{"compound": "Ca-Ag-In compound Ca3AgIn2", "space_group": "P4/mmm, No. 123", "system": "(110) face, 7.8 Å thick layer", "method": "vdW-DF3-opt2", "remark": "doubtful: it includes the strain energy of another functional's geometry", "specific surface energy [J/m2]": 0.76}
{"compound": "Ir-Ni-Zn compound IrNi5Zn4", "space_group": "P4/mmm, No. 123", "system": "(110) face, 5.6 Å thick layer", "method": "HSE", "remark": "doubtful: it includes the strain energy of another functional's geometry", "specific surface energy [J/m2]": 1.83}
{"compound": "vanadium palladium nickel germanide VPd2NiGe2", "space_group": "P2_1/m, No. 11", "system": "(100) face, 12.4 Å thick layer", "method": "r²SCAN", "specific surface energy [J/m2]": 0.98}
{"compound": "Ag2HgGeSe4(100) surface", "space_group": "I-42m, No. 121", "system": "5.9 Å thick layer", "method": "SevenNet-0 (machine-learned potential)", "specific surface energy [J/m2]": 0.27}